Calculated properties

| Crystal | Space group | Case | Method | Remark | Result |
|---|---|---|---|---|---|
| α-cristobalite SiO₂(101) with a single-silanol density of 4.9 nm⁻² | - | band of the Si-O stretch of OH bonded to Si (3 modes per cell) at the reacting site after the step Si-O-H* + HfCl4 → Si-O-HfCl3* + HCl (earlier: SiCl4 binds at O-H and loses Cl as HCl, then H2O replaces the grafted group's Cl with OH, releasing HCl (three times)), A_cell = 1.6 nm² | GGA-PBEsol | the product may have lower forms | avg. bond length (stretching bonds) 1.636 Å |
| the reaction AlClF2* → AlF2* + Cl* on Al-terminated D023-ZrAl3(110) | - | - | r2SCAN+rVV10//rev-vdW-DF2 | the same calculation in rev-vdW-DF2 missed its lab check | intrinsic activation energy of the surface step, from the adsorbed reactant 0.37 eV; ETS relative to the gas-phase reactant -2.19 eV |
| amorphous In-Zn-O with In:Zn = 1:3 | - | Zn atom (bonded to 4 O; 3.61 Å from the defect) at an O vacancy holding one H (charge -1; as H on metal; the missing O was bonded to 1 In and 3 Zn; nearest metals Zn at 1.9 Å, Zn at 2.0 Å, Zn at 2.1 Å, In at 2.2 Å and Zn at 3.1 Å) | LAK on r2SCAN geometries | such values missed their lab check; a learned potential made the glass; it may ionize in a larger cell; metals trap two of the electrons, and in HSE06 such forms are almost never as stable as charge +1 | ⁶⁷Zn NMR quadrupolar coupling parameter C_Q -17.3 MHz |
| Ta-terminated θ-TaN(0001) surface, free of adsorbates | - | etch step CHF3(g) → CF (on 3 Ta) + F (on 1 Ta) + F (on 3 Ta) + H (on 1 Ta), where that H hasn't left its own atom, but only leans on the surface (CHF3 breaking its C-F bond), A = 0.89 nm² per surface cell | r2SCAN+rVV10 | not checked against measurements; a structure isn't fully relaxed; its electronic state is in doubt; the surface is metastable, as it has a lower form | ETS relative to the separated reactants 0.39 eV |
| WSi₂ | No. 139 | chlorine interstitial, most favorable position, Cl surrounded by 2 W and 6 Si atoms | r²SCAN | - | minimum Cl-W distance 2.19 Å; minimum Cl-Si distance 2.20 Å; distance between the Cl atom and the closest Si site of the perfect lattice 1.66 Å |
| gas-phase ligand exchange between Si(OCH₃)₄ and Zn(C₂H₅)₂ to form Si(CH₂CH₃)(OCH₃)₃ and Zn(C₂H₅)(CH₃O) | - | - | ωB97X-D3(BJ) | - | distance between the Si and O atoms of the reacting bond in the first reactant 1.63 Å; Si–O Mayer bond order in the first reactant (reacting bond) 1.21; Hirshfeld charge q_Si in reactant 1 0.55 e; length of the zinc–carbon bond that reacts in the second reactant 1.96 Å; Mayer bond index for the Zn-C bond that reacts in the second reactant 0.97; Hirshfeld atomic charge q(Zn) in the second reactant 0.48 e |
| adsorbate-free Al(111) | - | C atom (in C5H7CuO2; bonded to O and 2 C; one of 2 alike) of the adsorbed product of the step Cu(acac)2 → Cu(acac)* + acac*, adsorbate coverage of 0.91 per nm² | RPBE ΔSCF on r2SCAN+rVV10 geometries | not checked against measurements; the product may have lower forms; a charge-transfer final state, so the main line may lie higher | C 1s BE shift from C with 4 bonded H neighbors in CH₄ vapor (WF of the adsorbate-free surface added) -1.01 eV |
| the reaction (CH3)2NNH2* → CH3N(CH2)NH2* + H* on Ru(0001) precovered with 2.0 CH2CHCHCH2 per nm² | - | 1.02 nm² cell | harmonic transition-state theory on rev-vdW-DF2 | this method missed its lab check on clean surfaces' barriers; any barrier to entering the layer is left out; may be too fast, as any rise to the separated fragments isn't counted | decadic logarithm of the reactive sticking coefficient at 300 °C in the absence of blocking by the layer -0.1 |
| H/Ge(001)-(2×1), H-covered everywhere but the reaction site | - | reaction F* + H* → HF(g) (recombinative desorption) at neighbouring atoms of two dimers in one row (Ge-F and Sn-H), lateral cell area of 2.56 nm² | transition-state theory on rev-vdW-DF2//r2SCAN+rVV10 | r2SCAN+rVV10 missed its lab check on barriers | log10 k (k in s⁻¹) at 300 °C 2.0; log10 k (k in s⁻¹) at 400 °C 3.6; log10 k (k in s⁻¹) at 500 °C 4.8 |
| β-Ga2O3 (C2/m) with As on 1.67% of the Ga sites (6.3×10²⁰ cm⁻³) | - | periodic array of neutral dopants, site beside 6 O, at the undoped r2SCAN lattice, site symmetry m, no spin-orbit coupling | TASK on r2SCAN geometries | not checked against measurements; another form is close in energy, and other methods may prefer it | M_rms·V_cell for dopant scattering of electrons (q = 0.56 Å⁻¹, states 0.92 eV from Ec) 110 eV Å³ |
| the reaction ZrCp2Cl2* + SiH3* → ZrCp2Cl* + SiH3Cl* on Si-terminated ZrSi2(021) (axes c < a < b) | - | - | r2SCAN+rVV10//rev-vdW-DF2 | this method puts whole depositions too far uphill | ΔE_rxn (species adsorbed separately) 1.29 eV |
| second transition state in the aqueous cleavage of the Si-N bond of Si(OSiH3)(NH2)2-NHSiH3 (a cluster model of silicon oxynitride) by OH⁻ with N(CH3)4⁺ | - | 3 further explicit waters, etchant at 1 mol/L, its parts already together, associative path; at this point: H transfer | ωB97M-V/SMD//B3LYP-D4 | - | Si–N(leaving group) Wiberg bond index 0.47; partial charge on the central Si from IAO population analysis 1.73 e; IAO charge on the leaving N -1.04 e |
| NH₃* + Br* → NH₂* + HBr* over the Mo/Si-terminated (110) face of tetragonal MoSi₂ | - | - | r2SCAN+rVV10//rev-vdW-DF2 | not checked against measurements | ΔE_rxn (species adsorbed separately) 1.38 eV |
| the transition state of the gas-phase ligand exchange TaBr5 + Al(N(CH3)2)3 → Ta(N(CH3)2)Br4 + Al(N(CH3)2)2Br | - | singlet path, step 2 of 2 | ωB97X-D3(BJ) | - | tantalum–bromine distance for the bond that the reaction cleaves 2.74 Å; Mayer bond order of the reaction's scissile Ta–Br bond 0.62; aluminum–nitrogen distance for the bond that the reaction cleaves 1.96 Å; Mayer bond order of the reaction's scissile Al–N bond 0.56; r_Ta–N (bond formed during the reaction) 2.15 Å; Mayer bond order of the new Ta–N bond made by the reaction 0.76 |
| InAl3P4 | P-43m | Ti on Al's site, an ordered alloy | HSE06 | this method missed its lab check on levels | ZPL energy for electron capture by the +1 charge state 1.60 eV; Franck-Condon shift dFC for capture of an electron by a center of charge +1 0.22 eV; mean phonon energy ħω for electron capture at q = +1 44 meV; Huang–Rhys factor (lower bound) for electron capture in the +1 charge state 5.0; classical energy barrier to non-radiative electron capture by the defect in charge state +1 2.16 eV; photoluminescence peak energy for radiative recombination of a conduction-band electron with the defect in charge state +1 1.38 eV |
| Zn on Hf's site near the interface of amorphous HfO2 on amorphous InGa3Zn2O8 | - | 2.5 Å into the amorphous HfO2 from interface 2, at a site bonded to 6 O | HSE06 | one site in one model; the glass itself may hold the carrier; includes a wider rearrangement of the stack; involves a charge at which the stack's own anions bond to each other; this method missed its lab check | thermodynamic transition level ε(+3/+2) relative to the valence band maximum of amorphous InGa₃Zn₂O₈ 0.95 eV; thermodynamic transition level (+3/+2), energy below the conduction band minimum of amorphous InGa₃Zn₂O₈ 1.91 eV; thermodynamic transition level ε(+3/+2) relative to the valence band maximum of amorphous HfO₂ 0.87 eV; thermodynamic transition level (+3/+2), energy below the conduction band minimum of amorphous HfO₂ 4.68 eV |
| the reaction Hf(NH2)F* → Hf(NH)F* + H* on Hf/N-terminated HfN(100) | - | - | RPBE//rev-vdW-DF2 | this method puts whole depositions too far uphill | ΔE_rxn (species adsorbed separately) -0.40 eV |
| gas-phase ion-pair formation e⁻ + La(NH2)(NMe2)2 → La(NMe2)2⁺ + NH2⁻ + e⁻ | - | - | r2SCAN-D4//ωB97X-D3(BJ) | not checked against measurements | thermodynamic energy threshold E_thr at 0 K 7.84 eV |
| GaSb | No. 216 | primary knock-on gallium atom, 4-fold coordinated by Sb, 144 atoms in the cell, 0 K, knock-on direction ≈3° from [111] and 3° from an outward bond vector, Sb atom 2.6 Å ahead and 0.1 Å off that line | r2SCAN molecular dynamics | - | maximum kinetic energy of any atom other than the PKA at a recoil energy of 6.91 eV 4.5 eV; maximum kinetic energy of any atom other than the PKA at a recoil energy of 8.29 eV 5.5 eV; maximum kinetic energy of any atom other than the PKA at a recoil energy of 9.95 eV 6.9 eV; maximum kinetic energy of any atom other than the PKA at a recoil energy of 11.9 eV 8.4 eV |
| O₂ adsorbed on the (101̄0) face of β-Si₃N₄ carrying 4.5 × 10¹⁴ cm⁻² NH₂ and 4.5 × 10¹⁴ cm⁻² NH | - | adsorbed as the whole molecule, 0.76 per square nanometre | r2SCAN+rVV10 | at best metastable, as a reacted form is lower in r2SCAN+rVV10 | minimum nonbonded O(ads)···H(surf) distance 2.48 Å; largest Δd(O-O) on adsorption 0.000 Å |
| polar o-HfO₂ with 6.25% of the cations replaced by Na and 4.69% of the O sites left vacant as compensation | - | zero pressure, one Hf₃₀Na₂O₆₁ SQS | r2SCAN+rVV10 | not checked against measurements | B_VRH 201 GPa; GH 91 GPa |
| bare Au(111) | - | ordered monolayer of the phosphonic acid C6H6F9O3P (R-PO(OH)2 → RPO3H* + ½ H2, R = 1H,1H,2H,2H-perfluorohexyl) | optB88-vdW on rev-vdW-DF2 geometries | this kind of calculation missed its lab check; without the herringbone reconstruction | SAM packing density with the lowest energy per adsorbate (2.29 vs 2.75 vs 3.43) 3.43 molecules/nm² |
| freestanding Hf₀.₅Zr₀.₅O₂ membrane with (010) faces and 6 cation layers, derived from the polar oIII polymorph (Pca2_1) | - | polar axis c, Hf and Zr in alternate planes, 2×1 cell, bare, doped with 1 La for Hf and 1 interstitial H per 53 Å² cell, dopants in the outermost cation layer | r2SCAN on r2SCAN+rVV10 geometries | not checked against measurements | solution energy relative to hexagonal La₂O₃, H₂O and monoclinic HfO₂ -2.160 eV per La; Δ(E_vac,near − E_vac,far) on doping (faces near to and far from the dopants) -1.76 eV |
| the reaction SiH3CH3* → CH3* + SiH3* on Ni/Si-terminated NiSi(111) precovered with 1.3 iPr-amd per nm² | - | 1.54 nm² cell, iPr-amd: N,N'-diisopropylacetamidinate | RPBE//rev-vdW-DF2 | only an estimate, as no saddle converged | ETS − E(separately adsorbed products) 2.29 eV; ETS relative to the gas-phase reactant 1.92 eV |
| adsorbate-free Cu(111) | - | surface Cu atom (bonded to H and 9 Cu, and to N of the adsorbate; 0.2 Å above the adsorbate-free surface's top heavy atom) beside the adsorbed product of the step NH2* → NH* + H* (earlier: NH2 is adsorbed alone), adsorbate coverage of 1.14 per nm² | r2SCAN+rVV10 | the product may have lower forms | internuclear distance of the copper-hydrogen bond 1.74 Å; min. Cu-Cu bond distance 2.47 Å; length of the longest copper–copper bond 2.67 Å; Cu–N(ads) bond length 1.90 Å |
| O₃* decomposition to O₂* and O* on the (111) face of iridium carrying 1.9 acetylacetonate groups per square nanometer | - | 1.61 nm² cell, acac: acetylacetonate | harmonic transition-state theory on optB88-vdW//rev-vdW-DF2 | the same calculation in rev-vdW-DF2 missed its lab check on clean surfaces' barriers; no saddle was found on the path | decadic logarithm of the reactive sticking coefficient at 300 °C in the absence of blocking by the layer 0.0 |
| h-BN | - | aluminum-for-boron substitution next to a silicon-for-boron substitution, at the measured lattice, charge -1, atom: Si with 3 N at 1.72 to 1.76 Å and 1 B at 2.13 Å, part of the defect | PBEsol ΔSCF on r2SCAN geometries | such values missed their lab check; the frozen core may make Si's shifts 10 to 20% too large | Si 2p XPS chemical shift vs. Si on the B site (q = +1) -3.50 eV |
| Zr(allyl)Cl₃ + e⁻ → ZrCl₃⁻ + C3H5• (gas phase) | - | - | CCSD(T)//ωB97X-D3(BJ) | not checked against measurements; a ground state's spin is unsure | thermodynamic energy threshold E_thr at 0 K 1.33 eV |
| gaseous GeMe(OH)3 | - | name: trihydroxy(methyl)germane | G0W0@ωB97X-D3(BJ)//ωB97X-D3(BJ) | - | binding energy of occupied level 7, counted from the highest, with levels of like energy grouped 17.2 eV; binding energy of occupied level 8, counted from the highest, with levels of like energy grouped 19.0 eV |
| ZnO (space group P63mc) doped with 1.2×10²¹ cm⁻³ V (2.78% of the Zn sublattice) | - | periodically doped with neutral impurities, r2SCAN cell parameters from before doping, excluding SOC | HSE06 on r2SCAN geometries | not checked against measurements; unreliable, as the coarse k-mesh may polarize the carriers falsely | energy of the minority-spin valence band edge relative to the majority-spin edge 0.015 eV; Ec(minority spin) − Ec(majority spin) 0.102 eV |
| surface reaction AlI₃(ads) → AlI₂(ads) + I(ads) on CoAl(110) (Al/Co termination, Al precoverage 14.3 nm⁻²) | - | lateral cell area: 0.91 nm² | rev-vdW-DF2 | this method missed its lab check on clean surfaces' barriers | intrinsic activation energy of the surface step, from the adsorbed reactant 0.06 eV; ETS relative to the gas-phase reactant -2.69 eV; ΔETS relative to the clean surface (gas-phase reference for both) 0.73 eV |
| amorphous Ga-Zn oxide (Ga:Zn = 2:1) | - | Zn atom (neighbours O at 1.87, 1.94, 2.00 and 2.04 Å; nearest metal Ga at 3.04 Å), defect-free, quenched sample 6 | r²SCAN | not checked against measurements; a learned potential made the glass | initial-state Zn 1s core-level binding energy shift relative to the Zn average in the defect-free film -0.21 eV |